DFT results

| Compound | Symmetry | Case | Theory | Remark | Result | observed |
|---|---|---|---|---|---|---|
| MnCuZn6 | P4/mmm | -1% biaxial strain in the (001) plane | GGA-PBEsol | doubtful: it relaxed to a cell whose proportions differ from the given one's by over 8%; without LO-TO splitting | highest-frequency Γ mode without LO–TO splitting 234 cm^-1 | - |
| Ti$_4$NbCo | P4/mmm, #123 | shear strain of +2.25% between the [001] and [100] directions | GGA-PBEsol | - | magnetic moment 0.03 μ_B/atom | - |
| YOBr (yttrium oxide bromide) | P4/nmm, #129 | - | GGA-PBEsol | - | unit-cell parameter a 3.804 angstrom; c 8.426 angstrom; mass density 5.033 g/cm³; average nearest-neighbour interatomic distance 2.522 angstrom; mean nearest-neighbour (NN) distance of yttrium for a coordination number of 4 2.210 angstrom | a = 3.838, c = 8.241 Å |
| Pt$_7$Au | Fm-3m, #225 | - | MS2 | - | density of electronic states g(E) within roughly 0.2 eV on either side of the Fermi level 1.430 states/eV per atom | - |
| V2WO8 | Cm | - | MACE-MPA-0 (machine-learned potential) | - | lowest Γ-point phonon frequency excluding acoustic modes (imaginary reported as negative) 59.07 cm^-1 | - |
| LiHSe (lithium hydroselenide) | Cc, #9 | +0.8% [001] uniaxial strain | PET-OMat-S (machine-learned potential) | - | cell volume per atom 18.7 Å3/atom | - |
| ScRhCuAl | F-43m, #216 | - | PET-OMAD-S (machine-learned potential) | - | cell volume per atom 14.6 Å3/atom | - |
| ordered Cd$_{0.2}$Mg$_{0.8}$S$_{0.4}$Se$_{0.6}$ | Imm2, #44 | - | r²SCAN | - | mass density 3.357 g/cm³; average nearest-neighbour interatomic distance 2.525 angstrom; unit-cell parameter a 4.164 angstrom; b-axis lattice constant 4.164 angstrom; c 29.14 angstrom; average nearest-neighbor distance at the 4-coordinate Mg site 2.518 angstrom | - |